First-principles data

* monoclinic Cu₂Al₂Te₃Se [C2, monoclinic]: r2SCAN and r2SCAN+rVV10 wavenumber of the highest-lying longitudinal polar phonon 352 cm^-1
* Ruddlesden-Popper SrLa₂Al₂O₇: DFT (r2SCAN) volume 12.1 Å³/atom
* MgHfWO6 [P42nm], electrons: r2SCAN with spin–orbit coupling maximum PF/τ at 300 K 12 ×10¹⁰ W/(m K² s), maximum PF/τ at 600 K 17 ×10¹⁰ W/(m K² s), maximum PF/τ at 900 K 17 ×10¹⁰ W/(m K² s)
* PbFCl-type PrOCl [P4/nmm], at 300 K: DFT (r2SCAN) median mean free path of heat carriers 11 nm, median heat-carrier speed 2.5 km s⁻¹, median lifetime of heat-carrying phonons 5.2 ps
* orthorhombic LuBiO₃ [Pnma, orthorhombic]: DFT (r2SCAN) (remark: without LO-TO splitting) top zone-centre optical mode 576 cm^-1
* Y2SnS4 [C2/m]: r2SCAN+rVV10 and r2SCAN vibrational frequency with the highest IR intensity 221 cm^-1, integrated molar absorption coefficient of the strongest IR band 1149 km/mol, sum of infrared (IR) band intensities 4996 km/mol, wavenumber of the highest-lying longitudinal polar phonon 341 cm^-1
* monoclinic Ca₂Ni₃O₈ [C2/m, monoclinic]: r2SCAN+U Ca-projected ⟨ω_ph⟩ 239 cm^-1, Ni-projected ⟨ω_ph⟩ 362 cm^-1, O-projected ⟨ω_ph⟩ 479 cm^-1
* rhombohedral CaV(CO₃)₂ [R3̄, rhombohedral], 600 K: r2SCAN+U cubic force at classical thermal amplitudes (% of harmonic) 18, percent of heat-carrying phonon scattering due to four-phonon processes 23, Wigner coherence term as a percentage of total κ_L 16